Simulation summary

| Crystal | Symmetry | Method | Net moment [μB/atom] |
|---|---|---|---|
| Mg3GaP3 | P21/c | r2SCAN meta-GGA | 0.00 |
| nickel zinc antimonide NiZnSb | F-43m, cubic | DFT (PBE) | 0.00 |
| Ba5W2O11 | C2/m | r²SCAN+rVV10 | 0.00 |
| lutetium copper indium oxide LuCu$_2$InO$_4$ | P-3m1, trigonal | r2SCAN meta-GGA | 0.00 |